Computed values

Ca<sub>2</sub>RhIn<sub>3</sub>(10-10) surface (P6<sub>3</sub>/mmc), 5.1 Å thin film / HSE / computed energy gap: 0.0 eV
LiNi2IO6 (R3) / r2SCANh / computed largest spacing between adjacent energy levels near the Fermi level: 2.935 eV / computed energy of the lowest unoccupied state relative to the highest occupied state: 2.935 eV / maximum site-projected spin moment: 1.701 Bohr magnetons